Within r2SCAN+rVV10, P21/c Hf0.5Zr0.5O2 with 3.12% of the cations replaced by Ba and 6.25% by Ta (0 GPa, Zr15Hf14Ta2BaO64 quasirandom supercell, single configuration) (remark: not checked against measurements) is found to have an energy relative to the polar Pca21 phase of -32.0 meV per formula unit.
Within HSE06 on r2SCAN+rVV10 geometries, tetragonal (P42/nmc) HfO2 with N on 1.56% of the anion sites and H on 1.56% of the anion sites (stress-free, Hf32O62NH cell) (remark: the same calculation in r2SCAN+rVV10 missed its lab check) is found to have an energy relative to the polar Pca21 phase of 74.7 meV per formula unit.
(Sr, Ta):Hf0.5Zr0.5O2, antipolar orthorhombic Pbca, Sr/(all cations) = 3.12%, Ta/(all cations) = 6.25% (0 GPa, Zr15Hf14Ta2SrO64 quasirandom supercell, single configuration) was studied in r2SCAN+rVV10 (remark: not checked against measurements), where its energy relative to the polar Pca21 phase equals -17.8 meV per formula unit.
the antipolar Pbca polymorph of ZrO2 containing 3.12% scandium in its cation sublattice and 1.56% hydrogen in its anion sublattice (0 GPa, Zr31ScO63H quasirandom supercell, single configuration) was studied in DFT-r2SCAN (remark: not checked against measurements), where its energy relative to the polar Pca21 phase equals -8.8 meV per formula unit.
Within DFT (LDA), tetragonal (P42/nmc) HfO2:Tb with Tb at a cation-site fraction of 6.25% and compensating V_O at an O-site fraction of 1.56% (0 GPa, Hf30Tb2O63 quasirandom supercell, single configuration) (remark: the same calculation in r2SCAN+rVV10 missed its lab check) is found to have an energy relative to the polar Pca21 phase of 25.0 meV per formula unit.
Within DFT-PBEsol, monoclinic (P21/c) HfO2 with Eu on 18.8% of the cation sites and compensating vacancies on 4.69% of the O sites (stress-free, one quasi-random Hf26Eu6O61 cell) (remark: not checked against measurements; the polar phase is strongly distorted; a more distorted form of the stress-free polar phase is lower) is found to have an energy relative to the polar Pca21 phase of -41.2 meV per formula unit.
Within DFT (LDA), Pbca HfO2 with 12.5% Y on the cation sublattice, charge-compensating vacancies on 3.12% of O sites and plane-by-plane dopant filling of adjacent cation planes perpendicular to the polar phase's c axis (fully relaxed Hf28Y4O62 supercell) (remark: not checked against measurements; a more distorted form of the stress-free polar phase is lower) is found to have an energy relative to the polar Pca21 phase of -21.5 meV per formula unit.
Within DFT-PBEsol, (Si, Sn):HfO2, antipolar orthorhombic Pbca, Si/(all cations) = 6.25%, Sn/(all cations) = 6.25% (0 GPa, Hf28Si2Sn2O64 quasirandom supercell, single configuration) (remark: not checked against measurements; the polar phase is strongly distorted) is found to have an energy relative to the polar Pca21 phase of 19.8 meV per formula unit.